{"formula": "amorphous Al2O3 bearing 7.2 fluorine atoms per square nanometer", "case": "surface Al atom (bonded to F and 4 O, and to P of the adsorbate; 1.8 Å below the adsorbate-free surface's top heavy atom) beside intact adsorbed PH3, surface coverage 0.90 nm⁻²", "xc": "r2SCAN ΔSCF on r2SCAN+rVV10 geometries", "remark": "its lab check passed, but had no case like this; one small patch, and a learned potential made the glass; the surface is metastable, as it has a lower form; its calibration, in a metal, may not carry over", "BE(Al 2p3/2) relative to E_vac of the surface prior to adsorption (single-line experimental calibration) [eV]": 81.72}